First-principles data

| Crystal | Case | Method | Remark | Calculated occupied–unoccupied gap of the doped cell on the sampled k-grid [eV] |
|---|---|---|---|---|
| As-doped GaN (P63mc, 1.39% of N sites substituted, 6.1×10²⁰ cm⁻³) | periodic dopants in the neutral charge state, lattice vectors of the r2SCAN-relaxed undoped host, spin-orbit effects omitted | LAK on r2SCAN geometries | not checked against measurements; other states lie between the host-like edges | 2.456 |
| Fe-substituted 2H-WSe2 (P63/mmc, 4.17% of W replaced, N_Fe = 6.7×10²⁰ cm⁻³) | layered bulk, periodic neutral impurities, cell held at the host r2SCAN+rVV10 lattice, point group -6m2 at the dopant, SOC neglected | LAK on r2SCAN+rVV10 geometries | not checked against measurements; another form is close in energy, and other methods may prefer it | 0.519 |